YVO3 (space group Pnma) by DFT (r2SCAN) -> ΔHf -3.3 eV/atom
InAs (space group I-4m2) by DFT (PBE) -> ΔHf 0.0 eV/atom; vs measured: InAs (ZnS type, F-43m): formation enthalpy = -57.7 kJ/mol (298 K)
Al2Ru2Ce (space group P-3m1, #164) by DFT (r2SCAN) -> ΔHf -0.4 eV/atom
Tl2Na (space group I4/mmm, #139) by DFT (r2SCAN) -> ΔHf -0.1 eV/atom
RuRbTeO6 (space group Imma, #74) by DFT (r2SCAN) -> ΔHf -1.3 eV/atom
BiTlPo2 (space group Fd-3m, #227) by r²SCAN+rVV10 -> ΔHf -0.2 eV/atom
rock-salt CsF (space group Fm-3m) by r²SCAN+rVV10 -> ΔHf -2.9 eV/atom; vs measured: formation enthalpy = -130.3 kcal/mol (298 K)
Cu2O(OH)F (space group Cc) by DFT (r2SCAN) -> ΔHf -1.0 eV/atom
Lu3LiO5 (space group P-1, #2) by hybrid DFT (HSE06) -> ΔHf -3.3 eV/atom
KAg3HgS3 (space group P-6c2) by r²SCAN+rVV10 -> ΔHf -0.4 eV/atom
Ni2USi2 (space group I4/mmm, #139) by DFT (PBE) -> ΔHf -0.6 eV/atom
Gd2CTe (space group P63/mmc, #194) by DFT (r2SCAN) -> ΔHf -1.0 eV/atom
rock-salt LiBr by r²SCAN0 -> ΔHf -1.8 eV/atom; vs measured: formation enthalpy = -83.9 kcal/mol (NaCl type, 298 K)
Cd(OH)Br (space group P63mc) by r²SCAN+D4 -> ΔHf -1.2 eV/atom
Li2Mn4CdP4 (space group P222) by DFT (r2SCAN) -> ΔHf -0.6 eV/atom
MoCl3 (space group C2/c, #15) by r²SCAN+rVV10 -> ΔHf -1.3 eV/atom; vs measured: MoCl3 (phase not stated): formation enthalpy = -92.5 kcal/mol (298 K)
Au2Gd (space group Fddd, #70) by DFT (r2SCAN) -> ΔHf -0.8 eV/atom
ZnRhRuV (space group F-43m, #216) by DFT (r2SCAN) -> ΔHf -0.5 eV/atom
VF4 (space group P21/c, #14) by r²SCAN+U -> ΔHf -3.0 eV/atom; vs measured: formation enthalpy = -1343 kJ/mol, or -2.784 eV/atom (298 K)
AlHgCuI6 (space group C2, #5) by r²SCAN+rVV10 -> ΔHf -0.5 eV/atom
SiO2 (space group I212121) by r²SCAN0 -> ΔHf -3.1 eV/atom; vs measured: SiO2 (α quartz, P3121): formation enthalpy = -911 kJ/mol (298.15 K)
CaAg2O4 (space group I41/a, #88) by DFT (PBE) -> ΔHf -1.0 eV/atom
NaI·H2O (space group Pmma, #51) by r²SCAN+rVV10 -> ΔHf -1.2 eV/atom
Mo3WTa2P2 (space group C2, #5) by DFT (PBEsol) -> ΔHf -0.5 eV/atom